XeF2 on an AlN(0001) slab with NH2 on three out of four top Al atoms and NH3 on the others, molecular adsorption, coverage 1.00 nm⁻²
functional: r2SCAN+rVV10
remark: the slab has an unscreened polarization field; at best metastable, as a reacted form is lower in r2SCAN+rVV10
closest-contact distance between adsorbate Xe and surface H atoms not bonded to each other: 3.06 Å
largest Δd(Xe-F) on adsorption: 0.016 Å